First-principles data

MEAM (force field) gives Ni$_9$Fe$_2$Mn in No. 164 ((0001) biaxial strain, ε = +3%) a volume of 11.7 Å³/atom. PBEsol gives NiPdGeSi in No. 26 a volume of 13.8 Å³/atom. PBEsol gives ScTlS$_2$ in No. 194 a volume of 22.2 Å³/atom. PBEsol gives Al$_6$P$_5$As in No. 115 (at 4 gigapascals) a volume of 20.0 Å³/atom. PET-MAD-S 1.6 (machine-learned potential) gives InK$_2$As in No. 194 a volume of 32.1 Å³/atom. PET-OMat-S (machine-learned potential) gives Al$_2$In$_2$Sr in No. 44 a volume of 26.0 Å³/atom. r2SCAN gives LaBiAl2O6 in R32 a volume of 10.8 Å³/atom. PBEsol gives Zn$_5$CdSeTe$_5$ in No. 156 ((11$\bar{2}$0) biaxial strain, ε = +2.4%) a volume of 28.8 Å³/atom.